formula & symmetry & system & measured & theory & remark & result \\
\hline
hexagonal LaNiLi & #189 & -2.4% uniaxial strain along [0001] & - & PBE & - & lattice constant a 7.359 Å; lattice constant c 3.967 Å; density 5.477 g/cm³; mean distance to the nearest neighbour 2.795 Å; shortest distance from La to its first shell of neighbours 2.979 Å; longest distance from La to its first shell of neighbours 3.321 Å \\
rhombohedral SiC₄ & #160 & +2% biaxial strain in the (0001) plane & - & PBE & - & lattice constant a 2.832 Å; lattice constant c 34.06 Å; density 3.206 g/cm³; mean distance to the nearest neighbour 1.626 Å; shortest distance from C to its first shell of neighbours 1.524 Å; longest distance from C to its first shell of neighbours 1.862 Å \\
monoclinic ordered GeS₀.₂₅Se₀.₇₅ & #6 & -0.75% uniaxial strain along [010] & - & rev-vdW-DF2 & - & lattice constant a 4.403 Å; lattice constant b 3.811 Å; lattice constant c 10.87 Å; density 5.093 g/cm³; mean distance to the nearest neighbour 2.541 Å; shortest distance from Ge to its first shell of neighbours 2.440 Å \\
cubic AuTl₃ & #223 & - & - & r2SCAN & - & lattice constant a 5.995 Å; density 12.49 g/cm³; mean distance to the nearest neighbour 3.086 Å \\
trigonal ordered Ge₀.₂₅Si₀.₇₅C & #156 & at 5 GPa & - & PBE & - & lattice constant a 3.106 Å; lattice constant c 10.44 Å; density 3.903 g/cm³; mean distance to the nearest neighbour 1.824 Å; shortest distance from Si to its first shell of neighbours 1.867 Å; longest distance from Si to its first shell of neighbours 1.909 Å \\
rhombohedral Mn₂Fe₅ & #166 & +1.5% uniaxial strain along [0001] & - & PBE & doubtful & lattice constant a 2.440 Å; lattice constant c 42.65 Å; density 8.811 g/cm³; mean distance to the nearest neighbour 2.440 Å; shortest distance from Fe to its first shell of neighbours 2.440 Å; longest distance from Fe to its first shell of neighbours 2.475 Å \\
Cr3Au9B5 & Amm2 & - & - & PBE & - & lattice constant a 3.164 Å; lattice constant b 15.83 Å; lattice constant c 9.755 Å \\
monoclinic Sc₃In₂Al₃N₈ & #12 & - & - & PBEsol & - & lattice constant a 9.772 Å; lattice constant b 4.433 Å; lattice constant c 8.712 Å; density 5.473 g/cm³; mean distance to the nearest neighbour 2.106 Å; β of the conventional cell 116.3 ° \\
GeBiSbTe4 & I-4m2 & - & - & PBE & - & lattice constant a 6.182 Å; lattice constant c 12.15 Å; density 6.535 g/cm³; mean distance to the nearest neighbour 3.049 Å \\
trigonal InAlAsSb & #156 & -2% uniaxial strain along [11-20] & - & LDA & - & lattice constant a 4.265 Å; lattice constant c 7.105 Å; density 5.092 g/cm³; mean distance to the nearest neighbour 2.580 Å; shortest distance from As to its first shell of neighbours 2.530 Å; longest distance from As to its first shell of neighbours 2.614 Å \\
trigonal TiPt₃SSe₇ & #156 & +1.2% biaxial strain in the (11-20) plane & - & PBE+D3(BJ) & - & lattice constant a 3.725 Å; lattice constant c 20.64 Å; density 8.227 g/cm³; mean distance to the nearest neighbour 2.512 Å; shortest distance from Ti to its first shell of neighbours 2.470 Å; longest distance from Ti to its first shell of neighbours 2.643 Å \\
Sc2InAlN4 & P2/m & +1.5% uniaxial strain along [001] & - & PBE & - & lattice constant a 5.418 Å; lattice constant b 3.174 Å; lattice constant c 5.602 Å; density 5.288 g/cm³; mean distance to the nearest neighbour 2.210 Å; shortest distance from Sc to its first shell of neighbours 2.201 Å \\
Na2ScBiSb & P4/nmm & at 1 GPa & - & PBEsol & - & lattice constant a 4.196 Å; lattice constant c 16.51 Å; density 4.816 g/cm³; mean distance to the nearest neighbour 3.008 Å; shortest distance from Bi to its first shell of neighbours 2.984 Å; longest distance from Bi to its first shell of neighbours 3.407 Å \\
Ti2Ga2SnGe & P4mm & -3.6% biaxial strain in the (001) plane & - & PBEsol & - & lattice constant a 3.889 Å; lattice constant c 6.602 Å; density 7.093 g/cm³; mean distance to the nearest neighbour 2.645 Å; shortest distance from Sn to its first shell of neighbours 2.600 Å; longest distance from Sn to its first shell of neighbours 2.872 Å \\
rhombohedral Sn₄GeSTe₄ & #160 & +3% biaxial strain in the (11-20) plane & - & PBE & - & lattice constant a 4.463 Å; lattice constant c 56.85 Å; density 5.673 g/cm³; mean distance to the nearest neighbour 2.972 Å; shortest distance from S to its first shell of neighbours 2.813 Å; longest distance from S to its first shell of neighbours 3.438 Å \\
TiWO5 & Pmn21 & +0.8% biaxial strain in the (001) plane & - & PBE & - & lattice constant a 3.832 Å; lattice constant b 3.971 Å; lattice constant c 12.57 Å; density 5.410 g/cm³; mean distance to the nearest neighbour 1.805 Å; shortest distance from O to its first shell of neighbours 1.682 Å \\
orthorhombic Ni₂InSb & #31 & - & - & PBEsol & - & lattice constant a 3.837 Å; lattice constant b 6.102 Å; lattice constant c 5.485 Å; density 9.153 g/cm³; mean distance to the nearest neighbour 2.559 Å; shortest distance from In to its first shell of neighbours 2.647 Å \\
monoclinic GeSi₂N₄ & #6 & -1% uniaxial strain along [010] & - & LDA & - & lattice constant a 7.744 Å; lattice constant b 2.927 Å; lattice constant c 7.759 Å; density 4.020 g/cm³; mean distance to the nearest neighbour 1.746 Å; shortest distance from Si to its first shell of neighbours 1.714 Å \\
monoclinic FeNbSe₄ & #8 & -1% biaxial strain in the (100) plane & - & PBE+D3(BJ) & - & lattice constant a 12.74 Å; lattice constant b 3.343 Å; lattice constant c 5.515 Å; density 6.641 g/cm³; mean distance to the nearest neighbour 2.434 Å; shortest distance from Fe to its first shell of neighbours 2.407 Å \\
monoclinic FeZn₃Si₂O₈ & #14 & - & - & PBE+U & - & lattice constant a 4.876 Å; lattice constant b 10.47 Å; lattice constant c 7.751 Å; β of the conventional cell 128.1 ° \\
orthorhombic TlBiI₄ & #65 & - & - & PBEsol & - & lattice constant a 10.95 Å; lattice constant b 11.16 Å; lattice constant c 4.521 Å; density 5.537 g/cm³; mean distance to the nearest neighbour 3.107 Å \\
trigonal SiGe₁₁ & #156 & +0.75% uniaxial strain along [11-20] & - & PBE & - & lattice constant a 4.042 Å; lattice constant c 19.98 Å; density 4.835 g/cm³; mean distance to the nearest neighbour 2.475 Å; shortest distance from Si to its first shell of neighbours 2.443 Å; longest distance from Si to its first shell of neighbours 2.469 Å \\
monoclinic ordered NbAs₀.₂₅P₀.₇₅ & #5 & +1.6% biaxial strain in the (001) plane & - & PBEsol & - & lattice constant a 4.813 Å; lattice constant b 11.54 Å; lattice constant c 4.707 Å; density 6.854 g/cm³; mean distance to the nearest neighbour 2.531 Å; shortest distance from As to its first shell of neighbours 2.557 Å \\
monoclinic InAl₅N₆ & #8 & -1.2% biaxial strain in the (100) plane & - & r2SCAN & - & lattice constant a 11.71 Å; lattice constant b 3.128 Å; lattice constant c 7.442 Å; density 4.196 g/cm³; mean distance to the nearest neighbour 1.896 Å; shortest distance from In to its first shell of neighbours 2.082 Å \\
orthorhombic ScAlTe₂H₂ & #25 & at 8 GPa & - & PBEsol & - & lattice constant a 3.408 Å; lattice constant b 3.863 Å; lattice constant c 6.729 Å; density 6.169 g/cm³; mean distance to the nearest neighbour 2.218 Å; shortest distance from H to its first shell of neighbours 1.892 Å \\
A15 Mo3Pt & Pm-3n & - & a = 4.989 Å (A15) & PBE & - & lattice constant a 5.005 Å; density 12.79 g/cm³; mean distance to the nearest neighbour 2.576 Å \\
trigonal ordered Cd₀.₂₅Zn₀.₇₅S & #156 & - & - & PBEsol & - & lattice constant a 3.859 Å; lattice constant c 12.76 Å; density 4.408 g/cm³; mean distance to the nearest neighbour 2.341 Å \\
Cu2NiSn & Amm2 & +0.75% uniaxial strain along [100] & - & PBEsol & - & lattice constant a 4.284 Å; lattice constant b 5.416 Å; lattice constant c 9.190 Å; density 9.484 g/cm³; mean distance to the nearest neighbour 2.563 Å; shortest distance from Cu to its first shell of neighbours 2.509 Å \\
cubic SrBF₄I & #216 & - & - & PBE & - & lattice constant a 8.013 Å; density 3.891 g/cm³; mean distance to the nearest neighbour 1.969 Å \\
In2Al3P3As2 & R3m & +2.4% biaxial strain in the (0001) plane & - & PBEsol & - & lattice constant a 4.142 Å; lattice constant c 48.78 Å; density 3.804 g/cm³; mean distance to the nearest neighbour 2.428 Å; shortest distance from As to its first shell of neighbours 2.506 Å; longest distance from As to its first shell of neighbours 2.636 Å \\
tetragonal Sn₃CGe₂ & #119 & +1.5% uniaxial strain along [110] & - & PBEsol & - & lattice constant a 4.069 Å; lattice constant c 17.33 Å; density 5.946 g/cm³; mean distance to the nearest neighbour 2.455 Å; shortest distance from Ge to its first shell of neighbours 2.587 Å; longest distance from Ge to its first shell of neighbours 2.596 Å \\
tetragonal W₂SeO₉ & #123 & at 4.5 GPa & - & PBE & - & lattice constant a 3.781 Å; lattice constant c 11.23 Å; density 6.106 g/cm³; mean distance to the nearest neighbour 1.874 Å; shortest distance from W to its first shell of neighbours 1.889 Å; longest distance from W to its first shell of neighbours 1.907 Å \\